Computed values

With anisotropic Eliashberg theory in PBEsol, we obtain for tetragonal LaRu2Ga2B in P4/mmm, no. 123 a superconducting critical temperature Tc (anisotropic Migdal–Eliashberg) of 0.0 K.
With anisotropic Eliashberg theory in PBEsol, we obtain for cubic Li2AuSn in F-43m, no. 216 a superconducting critical temperature Tc (anisotropic Migdal–Eliashberg) of 0.2 K.